How well do first-principles methods describe Ti2P (P-62m)?

Lattice constant c. Calculations give 3.465 Å with PBEsol, 3.505 Å with r2SCAN and 3.507 Å with PBE. In the lab it is 3.462 Å (Fe2P type).

Lattice constant a. Calculations give 6.556 Å with PBEsol, 6.6 Å with r2SCAN and 6.62 Å with PBE. Experiment gives 6.715 Å (Fe2P type).